DFT results

* delafossite silver chromite in R-3m: PBE largest atomic moment 2.31 μB, magnetisation 0.00 T, lead of parallel spins over the best other order -35 meV per magnetic atom
* rhombohedral CsIrS2 in R3m: r2SCAN density 7.14 g/cm³, energy above competing phases 9 meV/atom
* hexagonal RbZnSb in P63/mmc: HSEsol volume 32.8 Å³ per atom
* W3Si4N9 in P3m1: PBE density 7.12 g/cm³, energy above competing phases 85 meV/atom, cohesive energy 6.45 eV/atom, states at Fermi level 0.11 per eV per atom
* orthorhombic TlAgSe in Pnma: r2SCAN density 8.74 g/cm³, energy above competing phases -10 meV/atom, cohesive energy 2.81 eV/atom [measured: density = 8.93 g/cm³ (TiNiSi type, X-ray diffraction)]
* tetragonal NiOs2Ir2 in I4/mmm, compare: elements: PBEsol volume in PBEsol 13.32 Å³ per atom, formation energy in PBEsol 0.047 eV per atom, largest moment on an atom in PBEsol 0.00 μB
* orthorhombic LuBiO3 in Pnma: a fit to the RPA's screening (on r²SCAN's bands) inverse range of the screening 1.38 Å⁻¹
* rhombohedral CsTcCl6 in R-3: r²SCAN+rVV10 net moment 0.25 μB per atom